1. MoO3-II (P21/m), Y substituting for Mo, 1 in 8: r2SCAN+rVV10 lattice parameter a 3.960 angstrom, b-axis length 3.689 angstrom, c 7.215 angstrom, mean dopant-site bond length (CN = 4) 2.228 angstrom, lattice volume change on a per-atom basis 1.468 %
2. Zr2TiTe6 (C2/m): r2SCAN+rVV10 calculated band-gap energy 0.00 eV
3. epsilon-FeSi, point defect Zn(Fe), 1 in 16: BLYP (remark: doubtful: it includes the strain energy of another functional's geometry) substitutional energy 1.45 eV
4. Mg2RuPt9 (P4/mmm), point defect Ir(Pt) (site 3 of 4), 1 in 18: optB86b-vdW (remark: doubtful: it includes the strain energy of another functional's geometry) substitutional energy 0.70 eV